Mg on Zr's site in monoclinic ZrO2 in P21/c (charge 0, atom: Zr with 6 O at 2.06 to 2.23 Å, 3.7 Å from the defect) was studied in r²SCAN ΔSCF (remark: such values missed their lab check, which had only other elements), where its Zr 3d core-level binding energy shift from the defect-free crystal equals 0.03 eV, its initial-state Zr 3d binding-energy shift with respect to the pristine crystal equals 0.02 eV and its final-state contribution to the Zr 3d core-level shift relative to the perfect crystal equals 0.01 eV.